DFT results

According to r2SCAN+rVV10 shifted to the HSE06 gap, InHgBF4 (space group C2/m) has a calculated absorption onset energy minus bandgap of 1.18 eV, a direct-transition absorption onset at α = 10 × 10⁴ cm⁻¹ of 2.35 eV, an α_dir(589 nm) of 0.85 per μm and an ideal solar conversion efficiency of a 0.5 micron thick PV cell without phonon-assisted absorption of 11.5 %.
At the r2SCAN level, Rh3TmC (space group Pm-3m) shows a volume-normalised absorption cross-section of a small spherical particle in water over 400–700 nm of 11 μm²/μm³ and a volume-normalised absorption cross-section of a small spherical particle in water over 700–1350 nm of 3.7 μm²/μm³.